Relaxed structures from a DFT study of a free-standing (211) film of 5 cation layers cut from antipolar orthorhombic (Pbca) HfO2; indexed on a 10.0 × 5.2 × 5.0 Å cell, with 4 × (O replaced by 2 F) on each face per 89 Å² cell

They can include metastable forms, forms that only their symmetry keeps from distorting, and reference structures, such as a clean host or a free molecule. Many lattices were held, and may come from another functional. Learned potentials proposed many of the starting structures, and made any amorphous part.

A film (16 F, 40 Hf and 72 O atoms), relaxed in r2SCAN+rVV10:
128
Lattice="7.2538 0 0 0.2457 12.3323 0 0 0 29.6" pbc="T T F"
F 0.493 7.96 7.05
F 5.245 10.824 7.007
F 1.325 1.862 7.611
F 6.054 3.241 7.739
F 5.135 8.263 7.765
F 3.392 6.275 7.942
F 2.416 9.542 8.042
O 3.383 3.744 8.226
O 6.896 0.01 8.284
O 3.338 12.203 8.322
O 7.013 5.675 8.361
Hf 5.018 4.892 8.831
Hf 6.954 7.708 8.775
F 7.049 9.895 8.76
Hf 1.562 11.331 8.818
Hf 5.272 11.476 8.796
Hf 2.936 1.906 8.981
Hf 6.935 1.93 9.099
Hf 1.698 5.096 9.074
Hf 3.569 8.137 9.118
O 4.936 1.213 9.391
O 1.674 7.3 9.486
O 1.168 3.28 9.604
O 5.209 6.871 9.761
O 4.291 9.923 9.81
O 1.398 0.768 9.91
O 5.726 3.709 10.166
O 3.308 5.147 10.323
O 1.637 10.442 10.595
O 0.614 5.493 10.937
O 7.023 8.325 10.892
O 6.151 11.595 10.86
O 3.338 2.27 11.03
O 3.431 8.004 11.195
O 6.921 1.835 11.294
O 3.504 12.148 11.641
Hf 4.99 1.005 11.686
Hf 1.493 7.202 11.707
Hf 3.393 10.134 11.797
Hf 6.879 3.95 11.857
Hf 5.394 7.333 11.905
Hf 1.616 1.183 11.956
Hf 7.237 10.272 11.965
Hf 3.524 4.134 12.075
O 5.228 5.347 12.23
O 1.529 3.253 12.466
O 5.341 9.47 12.463
O 5.142 2.87 12.748
O 1.745 9.119 12.722
O 0.831 12 12.828
O 2.493 5.879 12.881
O 7.104 7.095 13.094
O 5.168 0.213 13.562
O 4.397 7.593 13.813
O 2.494 1.402 13.851
O 3.516 10.504 13.893
O 7.121 4.365 13.962
O 7.147 10.111 14.144
O 3.471 4.013 14.25
O 7.059 1.916 14.543
Hf 5.226 9.335 14.634
Hf 1.514 3.151 14.652
Hf 5.397 3.287 14.831
Hf 3.363 6.113 14.769
Hf 1.868 9.501 14.846
Hf 7.137 12.232 14.754
Hf 7.246 6.249 14.948
Hf 3.534 0.065 14.966
O 1.701 7.484 15.057
O 5.289 5.387 15.35
O 1.858 11.622 15.456
O 1.638 5.034 15.638
O 6.266 7.998 15.749
O 5.489 11.229 15.707
O 4.363 1.807 15.788
O 3.592 9.188 16.038
O 1.655 2.304 16.506
O 6.267 3.521 16.719
O 0.921 9.733 16.772
O 7.014 0.282 16.878
O 3.618 6.53 16.852
O 7.231 6.147 17.134
O 3.664 12.263 17.137
O 3.531 4.053 17.37
Hf 5.235 5.266 17.525
Hf 7.144 8.217 17.644
Hf 1.768 11.46 17.635
Hf 3.365 2.067 17.695
Hf 1.881 5.45 17.743
Hf 5.612 11.598 17.803
Hf 7.267 2.198 17.893
Hf 3.77 8.395 17.914
O 5.502 9.585 17.958
O 1.838 7.565 18.306
O 5.329 1.397 18.405
O 5.422 7.13 18.57
O 1.737 1.075 18.708
O 0.892 3.907 18.663
O 2.855 10.138 18.74
O 7.369 11.29 19.006
O 5.452 4.253 19.277
O 3.034 5.692 19.435
O 7.362 8.632 19.69
O 3.551 2.529 19.839
O 4.714 11.81 19.79
O 0.339 6.12 19.997
O 7.086 2.1 20.115
O 3.823 8.187 20.209
Hf 5.19 1.263 20.482
Hf 7.062 4.304 20.527
Hf 1.825 7.47 20.502
Hf 5.824 7.494 20.619
Hf 1.805 1.692 20.826
Hf 3.741 4.508 20.769
Hf 3.734 10.256 20.804
Hf 7.444 10.401 20.782
F 1.956 11.838 20.842
O 1.747 3.725 21.239
O 1.864 9.39 21.316
O 5.667 9.53 21.278
O 5.376 5.656 21.374
F 6.589 12.19 21.558
F 5.367 3.125 21.657
F 3.624 1.137 21.835
F 2.706 6.159 21.862
F 0.181 7.538 21.989
F 1.012 1.442 22.551
F 3.761 10.91 22.593

A film (16 F, 40 Hf and 72 O atoms), relaxed in r2SCAN+rVV10:
128
Lattice="7.2538 0 0 0.2457 12.3323 0 0 0 29.6" pbc="T T F"
F 5.236 10.835 7.01
F 0.481 7.97 7.051
F 1.317 1.873 7.613
F 6.046 3.253 7.742
F 5.125 8.274 7.767
F 3.382 6.287 7.946
F 2.406 9.553 8.044
O 3.376 3.756 8.229
O 6.887 0.022 8.286
O 3.329 12.214 8.326
O 7.004 5.687 8.365
Hf 5.009 4.904 8.835
Hf 6.944 7.72 8.778
F 7.039 9.906 8.762
Hf 1.552 11.343 8.821
Hf 5.262 11.488 8.799
Hf 2.926 1.918 8.984
Hf 6.926 1.942 9.101
Hf 1.689 5.108 9.078
Hf 3.559 8.148 9.122
O 4.927 1.225 9.394
O 1.663 7.312 9.489
O 1.159 3.292 9.605
O 5.199 6.884 9.765
O 4.281 9.934 9.813
O 1.388 0.78 9.913
O 5.717 3.72 10.169
O 3.299 5.159 10.327
O 1.627 10.455 10.598
O 0.606 5.504 10.941
O 7.013 8.336 10.898
O 6.141 11.607 10.862
O 3.33 2.283 11.033
O 3.421 8.015 11.199
O 6.912 1.848 11.298
O 3.495 12.159 11.645
Hf 4.981 1.019 11.689
Hf 1.483 7.213 11.712
Hf 3.385 10.145 11.799
Hf 6.868 3.963 11.862
Hf 5.385 7.346 11.912
Hf 1.607 1.193 11.959
Hf 7.226 10.286 11.969
Hf 3.517 4.147 12.08
O 5.219 5.36 12.232
O 1.519 3.265 12.468
O 5.332 9.483 12.468
O 1.735 9.131 12.724
O 5.133 2.883 12.756
O 0.818 12.014 12.832
O 2.485 5.89 12.886
O 7.095 7.103 13.101
O 5.16 0.222 13.562
O 4.383 7.61 13.817
O 2.486 1.415 13.852
O 3.507 10.516 13.896
O 7.112 4.377 13.969
O 7.137 10.121 14.148
O 3.463 4.027 14.256
O 7.048 1.931 14.566
Hf 1.507 3.167 14.649
Hf 5.214 9.352 14.644
Hf 5.389 3.309 14.843
Hf 3.351 6.128 14.774
Hf 1.858 9.511 14.845
Hf 7.12 12.241 14.76
Hf 3.528 0.074 14.965
Hf 7.237 6.26 14.957
O 1.69 7.496 15.06
O 5.278 5.411 15.346
O 1.844 11.633 15.453
O 1.628 5.046 15.643
O 5.479 11.241 15.716
O 4.362 1.818 15.785
O 6.252 8.007 15.754
O 3.577 9.197 16.045
O 1.658 2.322 16.502
O 6.239 3.544 16.749
O 0.916 9.732 16.77
O 6.999 0.284 16.884
O 3.597 6.546 16.871
O 3.656 12.272 17.125
O 7.222 6.162 17.159
O 3.532 4.069 17.397
Hf 5.231 5.311 17.536
Hf 7.122 8.238 17.644
Hf 1.755 11.472 17.622
Hf 3.374 2.07 17.691
Hf 1.89 5.449 17.759
Hf 5.583 11.626 17.847
Hf 7.271 2.186 17.861
Hf 3.728 8.416 17.93
O 5.469 9.611 17.97
O 5.331 1.447 18.421
O 1.793 7.542 18.352
O 5.395 7.184 18.572
O 1.746 1.059 18.685
O 0.845 3.925 18.669
O 2.825 10.152 18.737
O 7.364 11.288 19.006
O 5.395 4.493 19.36
O 2.927 5.676 19.517
O 7.329 8.639 19.695
O 3.515 2.534 19.807
O 4.665 11.868 19.793
O 7.135 2.046 20.056
O 3.775 8.203 20.22
O 0.167 6.113 20.26
Hf 5.21 1.384 20.547
Hf 7.067 4.161 20.531
Hf 1.76 7.434 20.554
Hf 5.778 7.606 20.613
Hf 1.828 1.625 20.812
Hf 3.689 4.413 20.827
Hf 3.69 10.295 20.788
Hf 7.428 10.422 20.786
F 1.943 11.816 20.841
O 5.622 9.589 21.237
O 1.763 3.654 21.262
O 1.83 9.388 21.312
O 5.395 3.276 21.518
F 6.57 12.21 21.547
F 5.038 5.937 21.594
F 3.61 1.159 21.863
F 2.56 6.143 21.935
F 7.291 7.697 22.06
F 0.979 1.406 22.517
F 3.719 10.917 22.59

A film (16 F, 40 Hf and 72 O atoms), relaxed in r2SCAN+rVV10:
128
Lattice="7.2538 0 0 0.2457 12.3323 0 0 0 29.6" pbc="T T F"
F 5.262 10.837 7.016
F 0.502 8.016 7.091
F 1.443 1.729 7.546
F 6.173 3.28 7.674
F 5.125 8.261 7.743
F 3.695 3.487 8.014
O 3.339 6.146 8.088
F 2.411 9.545 8.059
O 6.904 0.035 8.293
O 6.97 5.768 8.346
O 3.358 12.167 8.369
Hf 5.044 5.011 8.781
Hf 6.906 7.797 8.796
F 7.037 9.938 8.767
Hf 1.552 11.333 8.819
Hf 5.29 11.46 8.818
Hf 2.956 1.817 8.992
Hf 6.974 1.989 9.052
Hf 1.666 5.261 9.076
Hf 3.524 8.039 9.06
O 1.313 3.311 9.349
O 4.959 1.22 9.386
O 1.599 7.377 9.551
O 5.219 6.89 9.801
O 4.316 9.887 9.812
O 1.406 0.784 9.91
O 5.804 3.747 10.092
O 3.338 4.931 10.248
O 1.616 10.468 10.599
O 0.635 5.499 10.937
O 6.988 8.364 10.923
O 6.154 11.604 10.867
O 3.34 2.24 11.034
O 3.403 7.977 11.185
O 6.942 1.882 11.253
O 3.511 12.145 11.634
Hf 5.007 1.009 11.674
Hf 1.463 7.237 11.746
Hf 6.843 3.975 11.847
Hf 3.398 10.13 11.756
Hf 5.36 7.355 11.918
Hf 1.614 1.184 11.961
Hf 7.223 10.285 11.982
Hf 3.506 4.112 12.07
O 5.203 5.356 12.209
O 1.512 3.262 12.445
O 5.324 9.485 12.481
O 5.139 2.877 12.739
O 1.735 9.141 12.719
O 0.807 12.026 12.835
O 2.496 5.879 12.858
O 7.076 7.098 13.107
O 5.16 0.223 13.556
O 2.484 1.418 13.848
O 4.366 7.612 13.821
O 3.502 10.516 13.888
O 7.107 4.379 13.964
O 7.135 10.121 14.152
O 3.459 4.015 14.261
O 7.043 1.932 14.562
Hf 1.5 3.168 14.639
Hf 5.205 9.356 14.645
Hf 5.386 3.306 14.839
Hf 3.343 6.118 14.762
Hf 1.861 9.515 14.84
Hf 7.114 12.243 14.761
Hf 3.524 0.07 14.956
Hf 7.229 6.257 14.961
O 1.686 7.493 15.038
O 5.27 5.409 15.339
O 1.84 11.636 15.449
O 1.622 5.046 15.636
O 5.473 11.241 15.713
O 4.363 1.813 15.78
O 6.245 8.007 15.753
O 3.569 9.202 16.045
O 1.653 2.326 16.494
O 6.233 3.546 16.743
O 0.914 9.731 16.766
O 6.995 0.285 16.882
O 3.59 6.547 16.862
O 3.651 12.272 17.119
O 7.217 6.163 17.156
O 3.526 4.069 17.392
Hf 5.223 5.313 17.531
Hf 7.115 8.241 17.64
Hf 1.751 11.472 17.618
Hf 3.369 2.07 17.682
Hf 1.886 5.45 17.754
Hf 5.577 11.627 17.844
Hf 7.266 2.188 17.855
Hf 3.723 8.416 17.927
O 5.463 9.612 17.967
O 1.787 7.543 18.348
O 5.326 1.448 18.416
O 5.389 7.185 18.567
O 1.741 1.061 18.678
O 0.84 3.926 18.663
O 2.821 10.153 18.734
O 7.359 11.288 19.002
O 5.391 4.493 19.353
O 2.925 5.678 19.509
O 7.323 8.64 19.691
O 3.51 2.535 19.8
O 4.66 11.87 19.789
O 7.13 2.047 20.05
O 3.77 8.204 20.215
O 0.162 6.114 20.252
Hf 5.205 1.386 20.541
Hf 7.063 4.163 20.525
Hf 1.755 7.435 20.549
Hf 5.773 7.607 20.609
Hf 1.823 1.627 20.805
Hf 3.685 4.413 20.82
Hf 3.685 10.296 20.783
Hf 7.422 10.423 20.782
F 1.938 11.818 20.834
O 5.617 9.59 21.233
O 1.758 3.656 21.254
O 1.825 9.389 21.308
O 5.39 3.278 21.512
F 6.565 12.212 21.542
F 5.034 5.937 21.587
F 3.605 1.163 21.857
F 2.555 6.143 21.927
F 7.287 7.695 22.055
F 0.974 1.409 22.51
F 3.712 10.92 22.584

A film (16 F, 40 Hf and 72 O atoms), relaxed in r2SCAN+rVV10:
128
Lattice="7.2538 0 0 0.2457 12.3323 0 0 0 29.5" pbc="T T F"
F 1.719 4.702 7.025
F 0.497 7.978 7
F 1.513 1.723 7.508
F 6.24 3.298 7.658
F 5.067 8.43 7.697
F 3.548 6.292 7.899
F 2.443 9.554 7.977
F 3.803 3.432 8.051
O 6.874 0.1 8.163
O 3.468 12.071 8.322
O 6.874 5.828 8.352
Hf 6.912 7.963 8.724
O 6.977 10.037 8.67
Hf 1.49 11.272 8.746
Hf 5.096 4.992 8.783
Hf 2.988 1.742 8.933
Hf 1.54 5.185 8.856
Hf 6.999 1.995 9.024
Hf 5.437 11.444 8.986
Hf 3.545 8.133 9.096
O 4.997 1.203 9.417
O 1.302 3.273 9.426
O 1.639 7.338 9.413
O 5.2 6.992 9.744
O 1.407 0.727 9.839
O 4.309 9.893 9.83
O 5.798 3.731 10.076
O 3.311 5.037 10.088
O 1.638 10.454 10.556
O 0.561 5.517 10.903
O 7.034 8.374 10.884
O 6.155 11.628 10.868
O 3.331 2.264 10.969
O 6.949 1.87 11.235
O 3.383 8.001 11.178
Hf 1.452 7.204 11.645
O 3.525 12.165 11.595
Hf 4.991 1.084 11.657
Hf 6.864 3.987 11.818
Hf 3.376 10.15 11.759
Hf 1.62 1.201 11.896
Hf 3.486 4.182 11.94
Hf 5.378 7.374 11.864
Hf 7.259 10.258 11.964
O 5.182 5.383 12.13
O 1.524 3.281 12.397
O 5.334 9.503 12.432
O 5.119 2.923 12.681
O 1.728 9.137 12.696
O 2.492 5.888 12.798
O 0.829 12.021 12.776
O 7.077 7.115 13.065
O 5.16 0.251 13.515
O 2.481 1.424 13.788
O 4.379 7.616 13.773
O 7.104 4.398 13.916
O 3.502 10.526 13.854
O 7.137 10.134 14.109
O 3.461 4.037 14.185
O 7.042 1.956 14.487
Hf 1.512 3.18 14.582
Hf 5.208 9.359 14.595
Hf 3.355 6.119 14.71
Hf 7.123 12.27 14.692
Hf 5.378 3.33 14.79
Hf 1.856 9.511 14.808
Hf 3.525 0.091 14.906
Hf 7.221 6.27 14.918
O 1.691 7.494 15.013
O 5.272 5.413 15.316
O 1.842 11.649 15.392
O 1.629 5.052 15.585
O 5.476 11.257 15.647
O 4.354 1.834 15.728
O 6.252 8.026 15.713
O 3.573 9.199 15.985
O 1.656 2.334 16.436
O 6.241 3.562 16.703
O 0.896 9.761 16.724
O 7.005 0.313 16.804
O 3.613 6.527 16.819
O 7.209 6.169 17.103
O 3.645 12.279 17.069
O 3.551 4.067 17.371
Hf 1.72 11.524 17.537
Hf 3.355 2.076 17.637
Hf 5.247 5.268 17.56
Hf 7.113 8.249 17.605
Hf 1.868 5.463 17.683
Hf 5.603 11.632 17.741
Hf 3.742 8.366 17.843
Hf 7.281 2.245 17.856
O 5.453 9.617 17.906
O 5.35 1.448 18.323
O 1.784 7.58 18.265
O 5.402 7.185 18.532
O 1.699 1.075 18.617
O 0.919 3.932 18.598
O 2.824 10.154 18.633
O 7.341 11.328 18.945
O 5.422 4.413 19.413
O 2.936 5.719 19.425
O 7.326 8.723 19.661
O 4.669 11.889 19.671
O 3.533 2.458 19.757
O 7.093 2.112 20.088
O 0.178 6.177 20.074
O 3.736 8.247 20.084
Hf 5.188 1.316 20.404
Hf 1.734 7.455 20.477
Hf 3.541 10.338 20.515
Hf 7.193 4.264 20.645
Hf 5.745 7.708 20.568
Hf 3.637 4.457 20.717
Hf 1.821 1.487 20.776
Hf 0.235 10.511 20.755
O 2.002 11.745 20.83
O 1.859 3.621 21.148
O 5.511 9.711 21.179
O 1.859 9.35 21.338
F 4.931 6.018 21.449
F 6.536 12.228 21.525
F 5.185 3.157 21.602
F 3.665 1.02 21.804
F 2.494 6.151 21.842
F 7.219 7.726 21.992
F 0.982 1.472 22.5
F 7.015 4.749 22.476

A film (16 F, 40 Hf and 72 O atoms), relaxed in r2SCAN+rVV10:
128
Lattice="7.2538 0 0 0.2457 12.3323 0 0 0 29.5" pbc="T T F"
F 1.485 4.883 6.99
F 0.401 7.824 7.014
F 1.393 1.768 7.561
F 6.107 3.292 7.716
F 5.04 8.44 7.698
F 3.517 6.3 7.914
F 2.39 9.527 7.997
O 6.839 0.076 8.182
O 3.495 3.625 8.219
O 3.434 12.081 8.303
F 6.836 5.715 8.358
O 6.952 10.024 8.673
Hf 4.93 4.863 8.835
Hf 6.896 8.029 8.755
Hf 1.496 11.3 8.759
Hf 2.956 1.827 8.931
Hf 1.702 5.078 8.869
Hf 5.386 11.454 8.991
Hf 6.948 1.97 9.055
Hf 3.525 8.117 9.096
O 4.956 1.197 9.433
O 1.607 7.289 9.385
O 1.192 3.277 9.531
O 5.238 6.987 9.711
O 4.285 9.886 9.826
O 1.38 0.733 9.854
O 5.738 3.695 10.139
O 3.312 5.146 10.223
O 1.624 10.451 10.559
O 0.543 5.508 10.862
O 7.043 8.372 10.9
O 6.128 11.617 10.873
O 3.311 2.279 10.993
O 3.378 7.979 11.166
O 6.922 1.844 11.268
Hf 1.452 7.169 11.635
O 3.505 12.156 11.604
Hf 4.966 1.078 11.674
Hf 6.87 3.981 11.821
Hf 3.365 10.138 11.765
Hf 1.604 1.193 11.905
Hf 5.381 7.354 11.86
Hf 3.492 4.16 12.019
Hf 7.25 10.254 11.971
O 5.191 5.372 12.169
O 1.513 3.272 12.424
O 5.325 9.483 12.43
O 5.115 2.906 12.719
O 1.727 9.121 12.697
O 2.465 5.874 12.835
O 0.823 12.007 12.789
O 7.079 7.093 13.061
O 5.153 0.234 13.525
O 2.478 1.416 13.8
O 4.374 7.601 13.772
O 7.098 4.383 13.931
O 3.498 10.514 13.859
O 7.13 10.117 14.113
O 3.456 4.03 14.211
O 7.037 1.941 14.511
Hf 1.498 3.165 14.604
Hf 5.201 9.344 14.598
Hf 3.349 6.119 14.732
Hf 7.115 12.255 14.703
Hf 5.378 3.319 14.814
Hf 1.85 9.5 14.811
Hf 3.519 0.079 14.915
Hf 7.217 6.258 14.924
O 1.682 7.486 15.032
O 5.268 5.404 15.333
O 1.836 11.635 15.399
O 1.622 5.04 15.601
O 4.351 1.82 15.742
O 6.245 8.013 15.718
O 5.471 11.241 15.657
O 3.569 9.182 15.99
O 1.652 2.318 16.453
O 6.242 3.551 16.721
O 0.891 9.749 16.731
O 7 0.299 16.816
O 3.607 6.515 16.835
O 7.203 6.158 17.114
O 3.64 12.266 17.079
O 3.549 4.054 17.382
Hf 1.715 11.51 17.545
Hf 5.243 5.257 17.575
Hf 7.109 8.237 17.611
Hf 3.351 2.063 17.65
Hf 1.861 5.45 17.697
Hf 5.598 11.619 17.751
Hf 7.278 2.23 17.872
Hf 3.737 8.356 17.852
O 5.449 9.604 17.915
O 5.346 1.435 18.335
O 1.78 7.568 18.276
O 5.397 7.174 18.542
O 1.696 1.06 18.631
O 0.917 3.918 18.612
O 2.819 10.142 18.643
O 7.337 11.314 18.954
O 5.419 4.4 19.426
O 2.934 5.707 19.436
O 7.322 8.71 19.67
O 4.664 11.876 19.681
O 3.529 2.446 19.769
O 7.089 2.099 20.1
O 0.176 6.163 20.083
O 3.733 8.236 20.093
Hf 5.184 1.303 20.416
Hf 1.73 7.442 20.486
Hf 3.538 10.326 20.525
Hf 5.741 7.697 20.577
Hf 7.19 4.252 20.657
Hf 3.634 4.446 20.73
Hf 1.817 1.474 20.788
Hf 0.231 10.497 20.764
O 1.998 11.732 20.843
O 1.856 3.609 21.161
O 5.507 9.698 21.189
O 1.855 9.337 21.348
F 4.928 6.007 21.459
F 6.532 12.216 21.532
F 5.18 3.143 21.614
F 3.661 1.005 21.814
F 2.491 6.139 21.853
F 7.217 7.712 22.001
F 0.974 1.461 22.51
F 7.009 4.737 22.488

A film (16 F, 40 Hf and 72 O atoms), relaxed in r2SCAN+rVV10:
128
Lattice="7.2538 0 0 0.2457 12.3323 0 0 0 29.6" pbc="T T F"
F 1.72 4.691 7.009
F 0.496 7.967 6.984
F 1.514 1.712 7.497
F 6.238 3.287 7.645
F 5.067 8.421 7.68
F 3.549 6.283 7.883
F 3.801 3.42 8.038
F 2.443 9.545 7.959
O 6.874 0.09 8.15
O 6.873 5.818 8.337
O 3.468 12.06 8.31
Hf 6.912 7.953 8.708
O 6.977 10.027 8.655
Hf 1.49 11.261 8.734
Hf 5.095 4.982 8.767
Hf 1.539 5.175 8.84
Hf 2.989 1.73 8.921
Hf 6.999 1.984 9.011
Hf 5.437 11.434 8.974
Hf 3.545 8.125 9.08
O 4.997 1.192 9.405
O 1.3 3.263 9.413
O 1.639 7.329 9.396
O 5.199 6.983 9.728
O 1.406 0.717 9.827
O 4.31 9.882 9.817
O 5.795 3.722 10.062
O 3.31 5.027 10.071
O 1.638 10.444 10.544
O 0.56 5.509 10.887
O 7.033 8.366 10.868
O 6.156 11.617 10.856
O 3.331 2.252 10.957
O 6.948 1.859 11.222
O 3.382 7.992 11.162
Hf 1.451 7.198 11.626
O 3.525 12.154 11.583
Hf 4.992 1.07 11.651
Hf 3.376 10.139 11.75
Hf 6.864 3.978 11.801
Hf 5.377 7.367 11.846
Hf 1.62 1.188 11.885
Hf 3.487 4.172 11.923
Hf 7.259 10.248 11.956
O 5.18 5.376 12.115
O 1.523 3.271 12.381
O 5.335 9.493 12.421
O 5.12 2.913 12.666
O 1.728 9.127 12.685
O 2.489 5.88 12.78
O 0.829 12.009 12.767
O 7.077 7.106 13.046
O 5.16 0.241 13.509
O 2.477 1.412 13.777
O 4.376 7.611 13.757
O 3.503 10.516 13.845
O 7.101 4.388 13.9
O 7.137 10.122 14.102
O 3.46 4.031 14.166
O 7.039 1.943 14.482
Hf 1.511 3.173 14.562
Hf 5.208 9.349 14.592
Hf 3.352 6.118 14.686
Hf 7.125 12.252 14.689
Hf 5.375 3.317 14.772
Hf 1.862 9.507 14.805
Hf 3.519 0.078 14.904
Hf 7.222 6.267 14.896
O 1.69 7.485 14.997
O 5.268 5.406 15.296
O 1.843 11.633 15.398
O 1.627 5.048 15.564
O 5.473 11.244 15.643
O 4.342 1.831 15.715
O 6.252 8.006 15.696
O 3.576 9.192 15.987
O 1.649 2.338 16.417
O 6.23 3.547 16.688
O 0.906 9.734 16.713
O 6.992 0.295 16.796
O 3.604 6.54 16.804
O 7.213 6.158 17.096
O 3.648 12.276 17.063
O 3.528 4.071 17.345
Hf 5.227 5.291 17.505
Hf 3.355 2.075 17.625
Hf 1.891 5.483 17.643
Hf 7.117 8.238 17.596
Hf 1.751 11.47 17.58
Hf 5.583 11.611 17.748
Hf 7.259 2.17 17.784
Hf 3.736 8.418 17.881
O 5.474 9.6 17.888
O 5.315 1.43 18.315
O 1.796 7.547 18.272
O 5.396 7.176 18.533
O 1.722 1.093 18.592
O 0.868 3.933 18.574
O 2.822 10.137 18.66
O 7.33 11.312 18.913
O 5.403 4.417 19.338
O 2.937 5.684 19.416
O 7.356 8.67 19.641
O 4.666 11.878 19.714
O 3.533 2.506 19.779
O 7.093 2.055 19.995
O 0.201 6.128 20.134
O 3.761 8.227 20.163
Hf 5.185 1.279 20.407
Hf 7.208 4.195 20.384
Hf 1.762 7.467 20.485
Hf 5.775 7.686 20.57
Hf 3.635 4.46 20.715
Hf 0.256 10.503 20.732
Hf 1.817 1.459 20.779
Hf 3.603 10.348 20.793
O 1.956 11.791 20.787
O 5.634 9.647 21.144
O 1.783 3.687 21.173
O 1.821 9.332 21.331
F 5.039 5.919 21.481
F 6.543 12.23 21.517
F 5.434 3.296 21.566
F 3.674 1.207 21.835
F 2.568 6.14 21.846
F 7.257 7.628 22.008
F 0.892 1.563 22.459
F 3.787 10.876 22.616
